Computed values

1. O-site vacancy in the amorphous phase of InGaZnO<sub>4</sub>, simulation cell of 168 atoms, sample ID 7: r2SCAN meta-GGA (remark: a learned potential made the glass; not checked against measurements; the RPA puts such levels lower in energy) E<sub>C</sub> − ε(+2/0) with each charge state at its lowest-energy site -0.47 eV